Simulation summary

Q: What does r²SCAN+D3(BJ)-ATM give for B1 calcium monotelluride (remark: without LO-TO splitting)?
A: The ω$_{max}$(Γ) is 164 1/cm.

Q: What does DFT (PBEsol) give for Cr3Si-type Ta$_3$Si (remark: without LO-TO splitting)?
A: The ω$_{max}$(Γ) is 264 1/cm.

Task: estimate the PET-OMat-S (machine-learned potential) result for VWO5 in I4mm (remark: without LO-TO splitting).
Answer: ω$_{max}$(Γ) 966 1/cm

Task: estimate the SevenNet-0 (machine-learned potential) result for SnZrPbBaO$_6$ in #99 (remark: without LO-TO splitting).
Answer: ω$_{max}$(Γ) 697 1/cm